DFT results

HSE06 predicts that monoclinic In₃PS₃ in Cm has a computed smallest direct gap of 1.577 eV.
DD-r2SCANH gives tetragonal lanthanum orthoantimonate (LaSbO₄) in I4₁/a a computed smallest direct gap of 5.686 eV.